Computed values

Mo1 Nb1 [Cmmm, no. 65] | PET-MAD-S 1.6 (machine-learned potential) | volume: 16.8 Å³/atom
Co1 Cu2 Mn1 O4 [I-4m2, no. 119] | PBEsol | volume: 9.4 Å³/atom
ordered AlP0.5As0.5 [R3m, no. 160], +1.5% isotropic strain within the (0001) plane | PET-OMat-S (machine-learned potential) | volume: 22.7 Å³/atom
C1 Nb2 [P-3m1, no. 164], +0.8% isotropic strain within the (0001) plane | MACE-MPA-0 (machine-learned potential) | volume: 14.2 Å³/atom
O9 Pb3 Sn1 Ti2 [P4mm, no. 99] | LAK (remark: doubtful: it relaxed to a cell whose proportions differ from the given one's by over 8%) | volume: 14.1 Å³/atom
ordered Mg0.375Zn0.625O [Pm, no. 6], Pm ordering, 42% unlike pairs | rigid-ion Morse (force field) | volume: 11.8 Å³/atom
ordered In2S1.5Te1.5 [C2/m, no. 12], +1% isotropic strain within the (100) plane | r2SCAN+rVV10 | volume: 28.1 Å³/atom
Ga2 N1 P1 [P3m1, no. 156] | PBE | volume: 16.1 Å³/atom